Computed values

Compound & Space group & System & Theory & Remark & Result \\
\hline
Al7CuBa2 & P-4m2, #115 & - & r²SCAN & doubtful & density of states within about 0.2 eV of the Fermi level 0.351 states/eV per atom \\
NbSiAs & P4/nmm, #129 & under biaxial strain of -3% in the (110) plane, other dimensions fixed & SG4 & - & density of states within about 0.2 eV of the Fermi level 0.182 states/eV per atom; energy relative to the unstrained cell 45.01 meV/atom; mean in-plane stress, positive in tension -16.15 GPa \\
PbCsCO3F & P-6m2, #187 & - & HSE & - & theoretical smallest direct gap 5.046 eV \\
ZrRhNiCu & Pmmm & +1.5% uniaxial strain along [001] & PET-OMAD-S (machine-learned potential) & without LO-TO splitting & highest zone-center phonon 230 cm⁻¹ \\
tetragonal Ni2BaAs2 & I4/mmm, #139 & - & mBEEF & - & density of states within about 0.2 eV of the Fermi level 0.696 states/eV per atom \\
rosiaite-type manganese antimonate & - & - & DFT-LDA & - & formation energy -1.67 eV per atom \\
Sn7Si & R3m, #160 & ε_biax = +1.5% in the (11-20) plane & GFN1-xTB (tight binding) & - & lowest optical phonon at the zone centre (negative if imaginary) 24.73 cm⁻¹ \\
Be2SnPbP4 & I-4 & - & GGA-PBEsol & - & shear modulus (Hill average) 47.28 GPa; Young's modulus (Hill average) 117.0 GPa; elastic constant C11 118.7 GPa; elastic constant C12 53.17 GPa; elastic constant C13 51.10 GPa; elastic constant C33 119.3 GPa \\